compound & symmetry & case & functional & atomic volume [Å^3/atom] \\
\hline
monoclinic Pd₂GeSi & P2₁, No. 4 & +1.2% biaxial strain in the (001) plane & PET-OMat-S (machine-learned potential) & 15.6 \\